When a tetragonal BaSe₃(001)/monoclinic BiVO₄(010) heterostructure is calculated with r2SCAN+rVV10 with HSE06 band edges, the valence band discontinuity ΔEv (positive if higher in BaSe₃) is 1.68 eV and the conduction band discontinuity ΔEc (positive if higher in BaSe₃) is 0.401 eV.
We ran r2SCAN+rVV10 with HSE06 band edges on a hexagonal Si₃N₄(112̄0)/tetragonal ZnGeAs₂(101) heterostructure and found that its valence band discontinuity ΔEv (positive if higher in Si₃N₄) is -2.32 eV and its conduction band discontinuity ΔEc (positive if higher in Si₃N₄) is 2.45 eV.